Simulation summary

Zr$_2$CSn MAX phase, +1.5% biaxial (0001) strain at constant perpendicular cell length
functional: RPBE
N(E) within ~0.2 eV of E$_F$: 0.394 states/eV per atom

IrMoO$_5$ (Amm2)
functional: rSCAN
N(E) within ~0.2 eV of E$_F$: 0.245 states/eV per atom

TaNbN (P3m1), under uniaxial strain of +1% in the [0001] direction, other dimensions fixed
functional: GGA-PBEsol
N(E) within ~0.2 eV of E$_F$: 0.385 states/eV per atom
mean carrier speed at the Fermi energy: 6.389 10⁵ m/s
strain-induced change in total energy: 1.647 meV atom⁻¹
uniaxial stress σ (positive in tension): 4.391 GPa

IrCoAl$_2$ (P4/mmm)
functional: GGA-PBE
N(E) within ~0.2 eV of E$_F$: 0.250 states/eV per atom
mean carrier speed at the Fermi energy: 4.981 10⁵ m/s
spin polarization near E$_F$: 32.35 %
maximum site-projected spin moment: 0.377 μ_B

ThSb$_2$ (P4/nmm), (110) biaxial strain, ε = +0.75%
functional: LDA
N(E) within ~0.2 eV of E$_F$: 0.393 states/eV per atom

HfZrW$_2$P$_4$ (Pmm2), (010) biaxial strain, ε = -2.25%
functional: r²SCAN
remark: doubtful
N(E) within ~0.2 eV of E$_F$: 0.115 states/eV per atom

Sn2PbSi (P3m1)
functional: LDA
N(E) within ~0.2 eV of E$_F$: 0.181 states/eV per atom

HgSnSTe (P4/mmm), at 1.5 GPa
functional: GGA-PBEsol
N(E) within ~0.2 eV of E$_F$: 0.372 states/eV per atom